Task: estimate the r2SCAN+DMFT at 600 K with a fixed double counting, paramagnetic result for A-site-ordered perovskite CaCu₃O₁₂Ru₄ (double counting: fixed, kelvin: 600).
Answer: energy gap from paramagnetic DMFT 0.0 eV

Q: What does PBEsol+DMFT at 600 K with a fixed double counting, paramagnetic give for Ca₃Mo₂O₇ (Cc) (double counting: fixed, bands: pbesol, kelvin: 600)?
A: The energy gap from paramagnetic DMFT is 0.0 eV, the largest long-lived local moment along one axis in paramagnetic DMFT is 1.27 Bohr magnetons and the largest single-axis instantaneous local moment from dynamical mean-field theory is 2.01 Bohr magnetons.